formula & symmetry & case & method & remark & result \\
\hline
MgLa2Cu3Al4 & P-4m2 & -3.6% biaxial strain in the (100) plane & r2SCAN meta-GGA & - & density of electronic states g(E) within roughly 0.2 eV on either side of the Fermi level 0.580 states/eV per atom; strain-induced change in total energy 24.76 meV atom⁻¹; mean in-plane stress σ∥ (positive = tensile) -6.053 GPa \\
C6H3F5O3Se & P-1 & at 1.5 GPa & optPBE-vdW & - & volume 11 Å³ per atom \\
ordered SnS0.2Te0.8 & R3m, rhombohedral & - & DFT (PBEsol) & - & lattice parameter a 4.376 Å; unit cell dimension c 53.18 Å; density 6.416 g cm⁻³; mean nearest-neighbor separation 3.056 Å; shortest Sn–neighbor distance in the first coordination shell 2.899 Å; longest Sn–X distance (X = first-shell neighbor) 3.149 Å \\
SnV2S5Te & P3m1, trigonal & - & DFT-LDA & - & magnetic moment per atom 0.1 Bohr magnetons per atom \\
K2Al2Se3S & Pm & - & HSE06 hybrid DFT & - & threshold energy for strong absorption (10 per micrometer) 4.810 eV; 589 nm reflectivity 11.79 %; index of refraction n for 589 nm light 2.046; k at 589 nm 0.000; index of refraction n for 193 nm light 2.652; k at 193 nm 1.307 \\
Ru3RhAl4 & Cmmm & - & r²SCAN-L & - & volume 13 Å³ per atom \\
Ti3RuCoCu & P4mm, tetragonal & - & DFT (PBEsol) & - & density of electronic states g(E) within roughly 0.4 eV on either side of the Fermi level 0.928 states/eV per atom \\
NbW3S5Te3 & P3m1, trigonal & - & TM & - & density of electronic states g(E) within roughly 0.4 eV on either side of the Fermi level 0.288 states/eV per atom \\
Sn3SeTe2 & P-3m1 & P-3m1 order with 17% unlike pairs & SOGGA & - & volume 29 Å³ per atom \\
Cs4AuH3 & Fmmm, orthorhombic & atomic ordering with Fmm2 symmetry & DFT (PBEsol) & doubtful & directional harmonic mean hole mass ⟨1/mh*⟩⁻¹ 0.721 m_0 \\
Ta4FeCu3 & P4/mmm, tetragonal & at the lattice parameters of Zr4FeCu3 & DFT (PBEsol) & - & magnetic moment per atom 0.1 Bohr magnetons per atom \\
monoclinic Cu2SiS3 & - & (001) plane strained biaxially by +1.5% & DFT (PBEsol) & - & directional harmonic mean hole mass ⟨1/mh*⟩⁻¹ 0.598 m_0; strain-induced change in total energy 4.273 meV atom⁻¹; mean in-plane stress σ∥ (positive = tensile) 2.644 GPa \\